{"formula": "VCo3", "sg": "P63/mmc", "xc": "hybrid DFT (HSE06)", "density of states within about 0.4 eV of the Fermi level [states/eV per atom]": 0.340}
{"formula": "In6PN2Sb3", "sg": "Cm", "xc": "DFT (PBEsol)", "density of states within about 0.4 eV of the Fermi level [states/eV per atom]": 0.229}